{"compound": "InGaZnO4 in the amorphous state", "system": "O atom (bonded to 1 In, 1 Ga and 1 Zn; 2.55 Å from the defect) at an O vacancy holding one H (charge -1; as H on metal; the missing O was bonded to 1 Ga and 2 Zn; nearest metals Zn at 1.9 Å, Ga at 2.0 Å, Zn at 2.1 Å, Ga at 2.6 Å and Zn at 2.9 Å)", "method": "DFT (r2SCAN)", "remark": "such values missed their lab check; a learned potential made the glass; metals trap two of the electrons, and in HSE06 such forms are almost never as stable as charge +1; includes a lasting rearrangement of the glass", "quadrupole coupling C_Q of ¹⁷O [MHz]": 4.64, "field-gradient asymmetry η": 0.74}
{"compound": "clean Mo(110) surface", "system": "reaction [C6H5N]H* + MoO2Cl2 → [C6H5N]MoO2Cl* + HCl at a full inhibitor layer of aniline (bound by aniline → C6H6N* + ½ H2; 2.6 per nm²), A = 1.54 nm², P = 10 Pa", "method": "transition-state theory on optB88-vdW//r2SCAN+rVV10", "remark": "not checked against measurements; with estimated vibrations", "log10 of the reverse rate constant in s⁻¹ (400 °C)": 6.0, "Arrhenius activation energy of desorption of the gaseous product (400 °C) [eV]": 0.42, "log10 of the rate constant of desorption of the gaseous product in s⁻¹ (400 °C)": 12.8, "log10 of the reaction probability per collision (400 °C)": -9.4}
{"compound": "the reaction C2H5* → CH3CH* + H* on Al/Rh-terminated RhAl(110)", "method": "r2SCAN+rVV10//rev-vdW-DF2", "remark": "not checked against measurements", "reaction energy (each species adsorbed separately) [eV]": 0.01}
{"compound": "gas-phase reaction B(iPr)3 → BH(iPr)2 + propene", "method": "ωB97M-V//PBE0-D3(BJ)", "remark": "not checked against measurements", "reaction enthalpy at 298 K [kJ/mol]": 121.3, "Gibbs energy of reaction at 298 K and 1 bar [kJ/mol]": 64, "Gibbs energy of reaction at 500 K and 1 bar [kJ/mol]": 24, "Gibbs energy of reaction at 700 K and 1 bar [kJ/mol]": -16}